At the r2SCAN+U level, FeGaSbO6 (C2/c) shows a mean on site force constant (Fe) of 184 N/m, a mean on site force constant (Ga) of 261 N/m, a mean on site force constant (Sb) of 525 N/m and a mean on site force constant (O) of 215 N/m.

At the r2SCAN level, calcium orthostannate (Ca2SnO4) (Imma) shows a mean on site force constant (Ca) of 161 N/m, a mean on site force constant (Sn) of 382 N/m and a mean on site force constant (O) of 173 N/m.

At the r2SCAN level, Heusler LuPd2In shows a mean on site force constant (Lu) of 120 N/m, a mean on site force constant (Pd) of 60 N/m and a mean on site force constant (In) of 101 N/m.

According to r2SCAN, KNaS (Pnma) has a mean on site force constant (K) of 33 N/m, a mean on site force constant (Na) of 42 N/m and a mean on site force constant (S) of 59 N/m.